{"compound": "amorphous SiO₂ surface carrying 4.1 × 10¹⁴ OH/cm²", "system": "band of the Si-O stretch of O bonded to Mo and Si (mixed with the Si-O stretch of OH bonded to Si; 2 modes per cell) at the reacting site after the step O-H* + (O)2MoCl3* → (O)3MoCl2* + HCl (earlier: MoCl5 binds at O-H and loses Cl as HCl, then the grafted group loses Cl as HCl to another O-H), in-plane cell area of 1.5 nm²", "method": "r²SCAN+rVV10", "remark": "one small patch, and a learned potential made the glass; the product may have lower forms", "mean internuclear distance r of the bonds taking part in the stretch [Å]": 1.634, "Cartesian interatomic force constant along the bond [eV/Å²]": 22.7, "contrib. of named motion to band [%]": 43}